formula & space group & case & method & remark & result \\
\hline
CsRbNa2Cd2O4 & C2, monoclinic & - & SevenNet-0 (machine-learned potential) & doubtful: the cell and its end members may not have kept one structure & mixing energy relative to RbNaCdO2 and CsNaCdO2 in the C2/c structure 2.184 meV atom⁻¹ \\
K2Se5 & C2/m & (010) surface, 12.4 Å film & TM & - & EA 3.4 eV \\
LuCoH3 & Cmcm & - & DFT (PBEsol) & - & Debye temperature (elastic) 451.2 K \\
Fe4Co6Ni5Pd & P1, triclinic & - & HISS & - & computed E_gap 0.0 eV \\
NaCa2AgBr6 & R3, rhombohedral & lutetium incorporated on the calcium sublattice (site 1 of 2), 1 out of 6 & GAM & doubtful: the moment doesn't fit the electron count, so bands are partly filled on this k-mesh & total magnetization of the cell 0.778 Bohr magnetons; maximum local spin moment 0.226 Bohr magnetons \\
MgBe2N2 (10-11) surface & P-3m1, trigonal & film 6.8 angstroms in thickness & TASK & - & VBM depth below vacuum 3.8 eV \\
MgZrIrCo & F-43m, cubic & - & HSEsol & - & DOS within ~0.4 eV of EF 0.192 states/eV per atom \\
MnAl12 & Im-3, cubic & cobalt incorporated on the manganese sublattice, 1 out of 4 & r2SCAN+rVV10 & - & ΔE_sub 0.0 eV \\